Calculated properties

- Ni$_3$Pt$_2$ in R-3m, No. 166: r²SCAN plasma frequency ω$_p$ 6.55 eV, square root of the mean-square Fermi velocity 5.58 ×10⁵ m/s, λ × ρ$_0$ 7.51 ×10⁻¹⁶ Ω m², min. plasma freq. 4.66 eV, maximum plasma frequency 7.31 eV, ρλ product along the best axis 5.99 ×10⁻¹⁶ Ω m²
- Al$_2$Co$_2$IrMn$_2$Rh in P-4m2, No. 115: r²SCAN manganese site moment 3.24 μ_B, rhodium site moment 0.23 μ_B, iridium site moment 0.09 μ_B, aluminum site moment -0.08 μ_B
- BaBiSn in Cmcm, No. 63: r²SCAN+rVV10 ⟨V$_{Bader}$⟩(Ba) 29.6 Å^3, ⟨V$_{Bader}$⟩(Sn) 34.5 Å^3, ⟨V$_{Bader}$⟩(Bi) 41.7 Å^3
- Ge$_2$IrNiY in I-4m2, No. 119: r²SCAN average QTAIM charge of Y 1.75 e, average QTAIM charge of Ni -0.11 e, average QTAIM charge of Ir -1.15 e, average QTAIM charge of Ge -0.24 e